Calculated properties

Calculations on NpHgCs₂Cl₆ in Pmmn with r2SCAN+rVV10 yield a Bader partial charge averaged over Cs sites of 0.89 e, a Bader partial charge averaged over Hg sites of 0.03 e, a Bader partial charge averaged over Np sites of 2.29 e and a Bader partial charge averaged over Cl sites of -0.68 e.

With r2SCAN+rVV10, we obtain for PtMnS₄ in C2/m a cohesion energy calculated with SO coupling of 4.14 eV/atom.